Computed values

1. OH-terminated amorphous Al2O3 (7.2 OH nm⁻²), reaction C7H18NO3Si* + H* → C7H19NO3Si at a full inhibitor layer of (3-aminopropyl)triethoxysilane (bound by APTES + H* → SiC7H18NO2* + C2H6O; 0.9 per nm²), 1.11 nm² cell: transition-state theory on rev-vdW-DF2//r2SCAN+rVV10 (remark: r2SCAN+rVV10 missed its lab check on layers' densities and losses; one patch of a glass that a learned potential made; the slab has a lower form) log10 of the net turnover frequency in s⁻¹ at 150 °C, neglecting competing reactions -5.8, log10 of the net turnover frequency in s⁻¹ at 250 °C, neglecting competing reactions -0.7, log10 of the net turnover frequency in s⁻¹ at 350 °C, neglecting competing reactions 2.8, log10 of the net turnover frequency in s⁻¹ at 450 °C, neglecting competing reactions 5.2